Simulation summary

Calculations on neutral carbon in an interstitial position in GaMg6Sn in P4/mmm (32 atoms per supercell, pure elements as reference) with PET-OMat-S (machine-learned potential) yield a formation energy of 0.5 eV. With DFT-r2SCAN, we obtain for a neutral boron vacancy defect in BMgRh3 in Pm-3m (35 atoms per supercell, pure elements as reference) a formation energy of 1.1 eV. With MACE-MPA-0 (machine-learned potential), we obtain for a neutral sulfur vacancy defect in La2OS2 in Ibam (30 atoms per supercell, pure elements as reference) a formation energy of 3.6 eV. Calculations on a neutral Al interstitial in LaIr2Al3 in Cmcm (24-atom cell, from the pure elements) with DFT-PBEsol yield a formation energy of 1.9 eV. Calculations on neutral interstitial phosphorus in ordered Hf2BiAs0.5P0.5 in P-3m1 (32 atoms per supercell, pure elements as reference) with LAK (remark: doubtful: it includes the strain energy of another functional's geometry) yield a formation energy of 3.3 eV. Calculations on neutral interstitial aluminum in AgAl2LiS4 in I-4 (32 atoms per supercell, pure elements as reference) with DFT-r2SCAN yield a formation energy of 4.1 eV. Calculations on neutral hydrogen in an interstitial position in AgCl3Cs2 in Pnma (48 atoms per supercell, pure elements as reference) with BEEF-vdW (remark: doubtful: it includes the strain energy of another functional's geometry) yield a formation energy of 1.7 eV. With r²SCAN+SOC, we obtain for a neutral In-on-Pd antisite in HfPd2In in P4/mmm (32-atom cell, from the pure elements) a formation energy of 1.5 eV.